{"compound": "orthorhombic Ag₅PdSn₂", "space_group": "Pmm2", "method": "LDA", "N(E) within ~0.2 eV of EF [states/eV per atom]": 0.275}